Simulation summary

Task: estimate the PBEsol ΔSCF on r2SCAN+rVV10 geometries result for a Sn atom (in C8H21N2Sn; bonded to 2 N and C, and to 2 O of the surface) of the adsorbed product of the step O-H* + Sn(tBu)(NMe2)3 → O-Sn(tBu)(NMe2)2* + HNMe2 on hydroxylated wurtzite ZnO(0001), with 5.6 bridging OH per nm² (coverage 0.92 per nm²) (remark: its lab check passed, but had no case like this; the slab has an unscreened polarization field; the slab's own field lowers the top's lines by roughly 0.2 eV against the substrate's; its calibration, in a metal, may not carry over; the product may have lower forms).
Answer: Sn 3d5/2 core ionization energy (relative to the vacuum level of the surface with no adsorbate, calibrated using one experimental peak) 489.08 eV